We ran HSE06 hybrid DFT on Ag in an interstitial position in wurtzite gallium nitride (charge +2, spin 1/2, about Cs symmetry, nucleus: N with 4 Ga at 1.94 to 1.95 Å, 2.76 Å from the atom with the most spin) and found that its principal component of A(¹⁴N) with the smallest absolute value is 3.96 MHz, its intermediate-magnitude principal value of the ¹⁴N hyperfine tensor is 4.00 MHz, its largest-magnitude principal value of the ¹⁴N hyperfine tensor is 13.4 MHz and its core contribution to A_iso(¹⁴N) is -3.00 MHz. When S on N's site next to a vacancy of Al in wurtzite AlN (P63mc) (charge -1, spin 1/2, about C1 symmetry, nucleus: N with 3 Al at 1.87 to 1.89 Å, with the most spin) is calculated with HSE06 hybrid DFT, the principal component of A(¹⁴N) with the smallest absolute value is -7.11 MHz, the intermediate-magnitude principal value of the ¹⁴N hyperfine tensor is -7.20 MHz, the largest-magnitude principal value of the ¹⁴N hyperfine tensor is 106 MHz and the core contribution to A_iso(¹⁴N) is -37.3 MHz. We ran HSE06 hybrid DFT on the complex formed by the B vacancy and a C-for-B substitution in boron nitride (No. 216) (charge 0, spin 1, about Cs symmetry, nucleus: N with 3 B at 1.51 to 1.52 Å, with the most spin) and found that its principal component of A(¹⁴N) with the smallest absolute value is 10.8 MHz, its intermediate-magnitude principal value of the ¹⁴N hyperfine tensor is 11.2 MHz, its largest-magnitude principal value of the ¹⁴N hyperfine tensor is 54.7 MHz and its core contribution to A_iso(¹⁴N) is -14.5 MHz. We ran HSE06 hybrid DFT on the complex formed by a Mg-for-Si substitution and a Ge-for-Si substitution in beta-silicon nitride (No. 176) (charge -1, spin 1/2, about Cs symmetry, nucleus: N with 3 Si at 1.74 to 1.77 Å, 2.85 Å from the atom with the most spin, mean of 2 alike) and found that its principal component of A(¹⁴N) with the smallest absolute value is 1.39 MHz, its intermediate-magnitude principal value of the ¹⁴N hyperfine tensor is 1.40 MHz, its largest-magnitude principal value of the ¹⁴N hyperfine tensor is 14.6 MHz and its core contribution to A_iso(¹⁴N) is -4.24 MHz.